Computed values

We ran r2SCAN+rVV10 on adsorbed NH<sub>2</sub> on bare Pt(111) (molecular adsorption, coverage 0.94 nm⁻²) (remark: the program warned about an electronic state) and found that its shortest bond from adsorbate N to surface Pt is 2.06 Å and its largest Δr(N–H) upon adsorption is -0.011 Å.